Calculated properties

HI(ads) → H(ads) + I(ads) on Ru(0001) with 5.9 I atoms per nm² preadsorbed, A = 1.02 nm² / harmonic transition-state theory on RPBE//rev-vdW-DF2 (remark: the saddle is mainly another motion than the bond's breaking) / log10 of the site-normalized backward rate constant in s⁻¹ at unit coverages, 300 °C 2.9
Rh(C<sub>2</sub>H<sub>4</sub>)(CO)<sub>2</sub> on the mixed aluminum/rhodium-terminated RhAl (110) surface / RPBE//rev-vdW-DF2 (remark: the same calculation in rev-vdW-DF2 missed its lab check) / reaction energy to form it from solid rhodium and gaseous CH<sub>4</sub>, H<sub>2</sub>O and H<sub>2</sub> 4.90 eV
oxidative attack of H<sub>2</sub>O<sub>2</sub> on the Si–Si bond of SiF<sub>3</sub>–SiH<sub>3</sub> (a cluster representing silicon) in water, reactants plus 3 explicit H2O, etchant conc. 1 M, multistep oxidative route / r2SCAN-D4/SMD//B3LYP-D4 (remark: this method missed its lab check; the change with temperature is unreliable) / base-10 logarithm of the per-bond Eyring rate in s⁻¹ at 80 °C and an etchant concentration of 1 mol L⁻¹ 7.4
initially bare Si0.5Ge0.5(100), with buckled dimers (p(2×2)), after adsorbing 4.9 HF per nm², removal of one surface atom as GeF4(g), cell area 1.23 nm² / r2SCAN+rVV10 (remark: not checked against measurements; a rebuilt layer, which a real surface needn't reach; an upper bound; one random arrangement of the alloy) / removal energy at the easiest site found, with any ligands taken from the surface 10.12 eV
gaseous SnClI2, name: chlorodiiodotin / ωB97X-D3(BJ) / vibrational zero-point energy 0.064 eV
C dangling bond with three Si back bonds near the interface of SiO<sub>2</sub> on 4H-SiC{0001} polar faces, 0.8 Å into the 4H-SiC from interface 2, the C face, (000-1), of 4H-SiC against SiO2, total charge 0, reaction: C-H + H2O → C-OH + H2 / r2SCAN+rVV10 + transition-state theory with a kT/h prefactor (remark: one path at one site in one model; not checked against measurements) / log10 k<sub>r</sub> (s⁻¹, ZPE-corrected, T = 125 °C) -34.6 / log10 k<sub>r</sub> (s⁻¹, ZPE-corrected, T = 400 °C) -15.0
clean AlN(10-10), surface Al atom (bonded to 4 N, and to Mg of the adsorbate; 0.9 Å below the adsorbate-free surface's top heavy atom) beside intact adsorbed MgCp2, at a coverage of 1.08/nm² / r2SCAN on r2SCAN+rVV10 geometries (remark: partly dissociated, with a bond stretched by over 18%) / ground-state Bader charge of Al 2.39 e / Bader charge on Al in the core-hole state, including the charge of the hole 2.68 e
Al(111)/wz-Al<sub>0.67</sub>Sc<sub>0.33</sub>N(0001)/Al(111) heterostructure under short-circuit conditions, 8 cation planes thick, ordered alloy with zigzag chains of the rarer cation, fcc Al strained to fit the film, abrupt single-domain model, with 1/3 H added for each outermost cation at its top interface, polarized away from the top interface / RPBE on r2SCAN+rVV10 geometries (remark: not checked against measurements; an electrode reconstructed) / normal component of the electric field within the film (negative if directed against the polarisation) 0.8 MV/cm
amorphous oxide with a metal composition of In:Ga:Zn = 1:3:6, O atom (bonded to 1 Ga and 2 Zn; 2.84 Å from the defect) at interstitial H (charge -1; as H on metal; nearest metals Zn at 1.6 Å, Ga at 2.4 Å, Zn at 2.8 Å, Zn at 2.9 Å and Zn at 3.0 Å) / r2SCAN (remark: such values missed their lab check; a learned potential made the glass; usually not the lowest form at this charge) / C_Q (e²qQ/h) of ¹⁷O 4.71 MHz / asymmetry parameter of the nuclear quadrupole interaction 0.43
ilmenite phase of CaHfO<sub>3</sub>, at equilibrium lattice parameters / r2SCAN+rVV10 (remark: not checked against measurements; the ilmenite-type cell's phonons weren't tested) / excess energy over the perovskite form 200.4 meV per formula unit
amorphous oxide with a metal composition of In:Ga:Zn = 2:1:1, O atom (bonded to 2 In and 1 Ga; 2.86 Å from the defect) at an O vacancy (charge 0; the missing O was bonded to 2 In, 1 Ga and 1 Zn; nearest metals Ga at 1.7 Å, In at 2.0 Å, In at 2.2 Å, Zn at 2.2 Å and Zn at 3.1 Å) / LAK on r2SCAN geometries (remark: such values missed their lab check; a learned potential made the glass; it may ionize in a larger cell) / C_Q (e²qQ/h) of ¹⁷O 3.07 MHz
diamond-cubic germanium, Cr at a substitutional site, lowest-energy configuration for each charge state / HSE06 (remark: a doubtful electronic state) / Fermi level above E<sub>V</sub> at which the stable charge state changes between -1 and -2, for a hydrostatic volume change of -1.5% 0.773 eV
am-InGaZnO<sub>4</sub>, Ga atom (bonded to 4 O; 3.63 Å from the defect) at interstitial H (charge -1; as H on metal; nearest metals Zn at 1.7 Å, Ga at 1.7 Å, Zn at 2.7 Å, Ga at 3.2 Å and Ga at 3.2 Å) / r2SCAN (remark: not checked against measurements; a learned potential made the glass; usually not the lowest form at this charge; without the cell's charged background, about 0.2 eV higher per unit of positive charge; with the core hole its sign may differ) / Ga 1s binding energy shift in the initial-state approximation, relative to the Ga mean in the pristine film 0.32 eV / defect-induced initial-state shift in the Ga 1s binding energy of the same atom 0.04 eV
charge-compensated Y/Ce co-doped polar orthorhombic ZrO<sub>2</sub> (Pca2_1) with Y on 12.5% and Ce on 6.25% of cation sites and vacancies on 3.12% of O sites, zero stress, one Zr<sub>26</sub>Y<sub>4</sub>Ce<sub>2</sub>O<sub>62</sub> special quasirandom structure (SQS) / HSE06 (remark: the polar phase is strongly distorted) / direction-averaged clamped-strain static permittivity 27.9 / ε<sub>11</sub>^S (static, a = long axis) 22.7 / constant-strain static dielectric constant, b-axis component 27.4 / static dielectric tensor component ε<sub>33</sub> at fixed strain, with 3 along the polar axis c 33.7
Ga dangling-bond centre with two As and one O neighbours near the interface of Al<sub>2</sub>O<sub>3</sub> and cation-terminated In<sub>0.5</sub>Ga<sub>0.5</sub>As(001), 0.5 Å into the In0.5Ga0.5As from interface 2, the lower cation-terminated (001) face of In0.5Ga0.5As against Al2O3, total charge 0, reaction: Ga• + H2O → Ga-OH + H / r2SCAN+rVV10 + transition-state theory with a kT/h prefactor (remark: one path at one site in one model; the released atom ends up bonded, not free; the products have a lower arrangement; not checked against measurements) / log10 k<sub>r</sub> (s⁻¹, ZPE-corrected, T = 125 °C) 10.5 / log10 k<sub>r</sub> (s⁻¹, ZPE-corrected, T = 400 °C) 11.7
gas-phase reaction SiI(CH3)3 → SiI(CH3)2 + CH3 / ωB97M(2)//PBE0-D3(BJ) (remark: not checked against measurements) / 298 K enthalpy of reaction 387.8 kJ/mol
a-HfO<sub>2</sub> slab with 6.7 surface OH per nm², reaction HfCl4 → HfCl3* + Cl* at a full inhibitor layer of butylamine (bound by BuNH2 + OH* → C4H10N* + H2O; 4.2 per nm²), supercell area of 1.19 nm² / rev-vdW-DF2//r2SCAN+rVV10 (remark: not checked against measurements; one patch of a glass that a learned potential made; other bonds change too) / ΔE, separated reactants → adsorbed products -1.82 eV
polar orthorhombic Hf<sub>0.5</sub>Zr<sub>0.5</sub>O<sub>2</sub> (space group Pca2_1) with 6.25% of the cations replaced by La and 6.25% by Ta, fully relaxed at zero stress, one Hf<sub>14</sub>Zr<sub>14</sub>La<sub>2</sub>Ta<sub>2</sub>O<sub>64</sub> special quasirandom structure, uniform switching path that exchanges the polar and spacer layers / LDA (remark: not checked against measurements) / energy difference between the reversed and initial states at fixed dopant positions -3.6 meV per formula unit / c-axis spontaneous polarization, half the polarization change on switching 54.7 μC/cm2
MoOCl<sub>4</sub> adsorbate on TiN(111) capped with a saturated NH layer in place of the next N layer, not dissociated, surface concentration 1.08E14 cm-2 / rev-vdW-DF2 (remark: not checked against measurements; an idealized termination) / energy of adsorption, negative when adsorption is favorable -2.35 eV
an isolated pair of neutral Si and In atoms, lowest electronic state found, head-on collision, by centre-of-mass energy / scalar-relativistic CCSD(T) (remark: not checked against measurements) / distance of closest approach r<sub>0</sub> at E = 1 eV 1.928 Å / distance of closest approach r<sub>0</sub> at E = 3 eV 1.795 Å / distance of closest approach r<sub>0</sub> at E = 10 eV 1.568 Å / distance of closest approach r<sub>0</sub> at E = 30 eV 1.304 Å / distance of closest approach r<sub>0</sub> at E = 100 eV 1.019 Å / distance of closest approach r<sub>0</sub> at E = 300 eV 0.789 Å
amorphous oxide with a metal composition of In:Ga:Zn = 1:4:1, O atom (bonded to 3 Ga; to 1 In and 3 Ga without the defect; 3.28 Å from the defect) at an O vacancy holding one H (charge -1; as H on metal; the missing O was bonded to 3 Ga; nearest metals Ga at 1.5 Å, Ga at 1.6 Å, Ga at 2.1 Å, Ga at 2.7 Å and Ga at 3.4 Å) / r2SCAN (remark: not checked against measurements; a learned potential made the glass; metals trap two of the electrons, and in HSE06 such forms are almost never as stable as charge +1; without the cell's charged background, about 0.2 eV higher per unit of positive charge; with the core hole its sign may differ) / O 1s binding energy shift in the initial-state approximation, relative to the O mean in the pristine film -0.04 eV / defect-induced initial-state shift in the O 1s binding energy of the same atom -0.15 eV
α-alumina, Ru interstitial, total magnetization (μB): 1 for q = +3, 0 for q = +2, metastable minimum for q = +2 / HISS (remark: such values missed their lab check) / lattice relaxation energy in charge state +3, starting from the relaxed structure of charge state +2 1.14 eV / Huang–Rhys factor in charge state +3, starting from the geometry of charge state +2 13 / effective harmonic phonon energy of the q = +3 potential energy curve in the +3/+2 configuration coordinate diagram 79 meV / lattice relaxation energy in charge state +2, starting from the relaxed structure of charge state +3 1.16 eV / Huang–Rhys factor in charge state +2, starting from the geometry of charge state +3 13 / effective harmonic phonon energy of the q = +2 potential energy curve in the +3/+2 configuration coordinate diagram 80 meV
gaseous GaMe2(CH2Ph)⁻, doublet, anion of: (benzyl)dimethylgallium / ωB97X-D3(BJ) / vibrational zero-point energy 5.125 eV
CH<sub>2</sub>CCH<sub>2</sub>_ads on iridium (111) / rev-vdW-DF2 (remark: this method missed its lab check) / E<sub>ad</sub> (negative = bound) -2.66 eV / formation energy (reference species: CH<sub>4</sub>(g), H<sub>2</sub>(g)) 2.05 eV
alpha-gallium nitride, Ni interstitial, charge state +2, 2 unpaired electrons, free-carrier scattering neglected, defect concentration 1 × 10²⁰ cm⁻³ / PBEsol (partly with r2SCAN force constants) + T-matrix and Boltzmann transport (remark: the same calculation in r2SCAN missed its lab check on dopants that give free carriers; the defect's scattering is probably a little low; leaves out scattering by the defect's spin or reorientation) / lattice thermal conductivity perpendicular to the c axis at 300 K 108 W m-1 K-1 / lattice thermal conductivity along the c axis at 300 K 99.1 W m-1 K-1
diamond cubic Si in Fd-3m, Tc on Si's site, charge +1, spin 1, about Td symmetry, nucleus: Tc with 4 Si at 2.41 to 2.42 Å, part of the defect and with the most spin / r2SCAN on HSE06 geometries (remark: not checked against measurements; not fully relaxed) / quadrupole coupling eQVzz/h of ⁹⁹Tc 0.00 MHz
solid Ga(CH6N2)(Me)3 (CH6N2 has SMILES CNN), molecular solid, P21/c, 4 f.u. per primitive cell / rev-vdW-DF2 (remark: this method missed its lab check on differences between like compounds; probably too high, as the crystal has no thermal expansion or disorder) / entropy change on sublimation at 298 K and 1 bar 206 J/(mol K)
CHCO adsorbed on Co(0001) / rev-vdW-DF2 / closest C(ads)–Co(surf) contact 1.99 Å / closest O(ads)–Co(surf) contact 2.09 Å / adsorbate C–H bond length 1.10 Å / intra-adsorbate C–C bond length 1.40 Å / adsorbate C–O bond length 1.26 Å
tetragonal titanium trialuminide (TiAl<sub>3</sub>) in I4/mmm, substitutional In impurity at the Al site, energetically preferred inequivalent site, rich-limit μ set by the bulk elements or by vacancies forming spontaneously, secondary compounds excluded / RPBE on r2SCAN geometries (remark: not checked against measurements) / defect formation energy of dissolved In, Ti-rich chemical potentials, bulk In reference 0.34 eV / defect formation energy of dissolved In, Al-rich chemical potentials, bulk In reference 0.86 eV
α-cristobalite SiO<sub>2</sub>(101) with 4.9 Q3 silanols (single Si-OH) per nm², reaction O-HfCl(OH)2* + H2O → O-Hf(OH)3* + HCl (co-reactant's ligand exchange; following O-H* + HfCl4 → O-HfCl3* + HCl and then O-HfCl3* + H2O → O-HfCl2(OH)* + HCl and then O-HfCl2(OH)* + H2O → O-HfCl(OH)2* + HCl; the grafted Hf is bonded to one O and one OH of the surface), surface supercell of 1.63 nm² / RPBE//r2SCAN+rVV10 (remark: not checked against measurements) / precursor-state adsorption energy before reaction (negative = bound) -0.32 eV / ΔE<sub>rxn</sub> from the separated reactants to the separated products 0.38 eV / energy of reaction from isolated reactants to adsorbed products, before any product desorbs 0.20 eV / desorption energy E<sub>des</sub> (gaseous product) 0.18 eV
Cu (111), bare, reaction SiMe3(NMe2) → C5H14NSi* + H* (by C-H scission; SiMe3(NMe2) = (dimethylamino)trimethylsilane), lateral cell area 0.88 nm², under 10 Pa of gas / transition-state theory on optB88-vdW//r2SCAN+rVV10 (remark: r2SCAN+rVV10 missed its lab check on sticking probabilities) / Arrhenius activation energy referenced to the adsorbed state at 250 °C 0.82 eV / common logarithm of the forward reaction rate coefficient (per second, from the adsorbed state) at 250 °C 5.4 / decadic logarithm of the reverse reaction rate constant, k in s⁻¹, at 250 °C 9.6 / log10 of the reaction probability at 250 °C -5.6
the aqueous equilibrium [NiF(H2O)5]⁺ ⇌ [NiF(OH)(H2O)4] + H⁺ / ωB97M-V/SMD//B3LYP-D4 with no outer waters and a literature proton hydration energy (remark: this method missed its lab check; the method's mean absolute error on like measurements is 4.1 log units) / acidity constant pK_a at 25 °C 10.9 / standard Gibbs free energy change for the reaction at 25 °C 62.3 kJ/mol